Sc₂Hf₂CoIrCu₂ in P4̄m2, No. 115
functional: PET-OMat-S (machine-learned potential)
volume per atom: 17 Å³/atom